Simulation summary

ordered Hf₀.₅Zr₀.₅Cl₄ in P2, no. 3
functional: r²SCAN+rVV10
remark: doubtful: it includes the strain energy of another functional's geometry
ΔH_mix relative to HfCl₄ (P2/c) and ZrCl₄ (P2/c): -0.195 meV per atom